Simulation summary

| crystal | space group | theory | magnetization M [μ_B/atom] |
|---|---|---|---|
| MgRhGa2 | #14 | r2SCAN | 0.00 |